Calculated properties

Compound  Space group  Theory  Result
La2Pt4In3Sn  P-4m2  r²SCAN  interband ε2 (0.5 eV) 86; interband ε2 (0.75 eV) 49; interband ε2 (1 eV) 33; interband ε2 (1.25 eV) 24; interband ε2 (1.5 eV) 20; interband ε2 (2 eV) 13
BaSrPdAu  Amm2  r²SCAN  elastic constant (C44) 17.4 GPa; elastic constant (C55) 22.8 GPa; elastic constant (C66) 23.3 GPa
C28H26N4S4  P-1  r²SCAN+rVV10  computed least direct gap 0.91 eV
SrZrTeO6  P-31c  r²SCAN  distance to the next valence band 0.00 eV
Ti3TaN  C2/m  r²SCAN  states at Fermi level with spin-orbit coupling 0.64 per eV per atom; cohesive energy with spin-orbit coupling 6.05 eV/atom
ZrRh3In2  P4/mmm  r²SCAN  formation energy -0.68 eV/atom
ScCu2Al2  I4/mmm  r²SCAN  resistivity times mean free path along worst axis 14.5 ×10⁻¹⁶ Ω m²
KAgMnI4  I-4  r²SCAN+U+rVV10  nearest neighbours (Mn–I) 2.77 Å; nearest neighbours (Ag–I) 2.82 Å; nearest neighbours (K–I) 3.47 Å
LiPdRhF6  P-31c  r²SCAN  energy above hull 0.0 meV/atom; cohesive energy 3.83 eV/atom; density 5.18 g/cm³
PdPtCuGa  Pmmm  r²SCAN  electrons per atom (filled shells, Pd 4d) 9.3; band centre from the Fermi level (filled shells, Pd 4d) -3.32 eV; electrons per atom (filled shells, Pt 5d) 9.1; band centre from the Fermi level (filled shells, Pt 5d) -3.46 eV; electrons per atom (filled shells, Cu 3d) 9.7; band centre from the Fermi level (filled shells, Cu 3d) -2.59 eV
PbCo2V2O8  I41cd  r²SCAN+U  elastic constant (C11) 155 GPa; elastic constant (C12) 57.5 GPa; elastic constant (C13) 60.7 GPa; elastic constant (C33) 144 GPa; elastic constant (C44) 48.0 GPa; elastic constant (C66) 46.7 GPa
C4H4O2N2  P2_1/c  r²SCAN+rVV10 shifted to the HSE06 gap  refractive index at long wavelengths 1.99; electronic permittivity 3.95; refractive index at 589 nm 2.18; birefringence at long wavelengths 0.789; birefringence at 589 nm 1.079; Abbe number 4.7
Rb4Np3PuS8  R-3m  r²SCAN+rVV10 shifted to the HSE06 gap  refractive index at long wavelengths 2.31; electronic permittivity 5.32; refractive index at 589 nm 2.88; birefringence at long wavelengths 0.324; birefringence at 589 nm 0.983; onset of direct absorption at 1 per μm 1.82 eV
Ti2MnAu  P4/mmm  r²SCAN  sizes of spin moments (with spin-orbit coupling, Ti) 0.87 μB; sizes of spin moments (with spin-orbit coupling, Mn) 3.40 μB
Ba3Mg8Zn3  Immm  r²SCAN  electrons per atom (filled shells, Ba 5p) 6.0; band centre from the Fermi level (filled shells, Ba 5p) -14.06 eV; electrons per atom (filled shells, Zn 3d) 10; band centre from the Fermi level (filled shells, Zn 3d) -7.23 eV
CuMgV2O7  P2/c  r²SCAN shifted to the HSE06 gap  refractive index at long wavelengths 2.04; electronic permittivity 4.16; refractive index at 589 nm 2.11; birefringence at long wavelengths 0.206; birefringence at 589 nm 0.241; Abbe number 21
Ba4Sr3In  P4/mmm  r²SCAN  states at the Fermi level per eV per atom of its element (Ba 5d) 0.48; states at the Fermi level per eV per atom of its element (Sr 4d) 0.34; states at the Fermi level per eV per atom of its element (In 5s) 0.037; states at the Fermi level per eV per atom of its element (In 5p) 0.60
KSrHgBi  F-43m  r²SCAN+rVV10  electrons per atom (filled shells, Bi 6p) 4.7; band centre from the valence band top (filled shells, Bi 6p) -0.95 eV
C2H8Br2Si2  Pbca  r²SCAN+rVV10  hole mass (along a) 3.5 m_e; hole mass (along b) 4.2 m_e; hole mass (along c) 7.1 m_e
La3Ru2Cu2Ge4  Immm  r²SCAN  volume 20.5 Å³/atom
C16H20AuN4NaO4S6  P-1  r²SCAN+rVV10  formation energy -0.21 eV/atom
MgHgSn2P4  I-4  HSE  computed least direct gap 1.35 eV; computed band gap with spin-orbit coupling 1.32 eV; computed least direct gap with spin-orbit coupling 1.32 eV
TiSe2O5  C2/c  r²SCAN+U+rVV10  energy above hull 69 meV/atom; density 4.28 g/cm³
Ba2Cu3AgAs4  P-4m2  r²SCAN  wavelength (dip in reflectance) 590 nm; reflectance (dip in reflectance) 26 %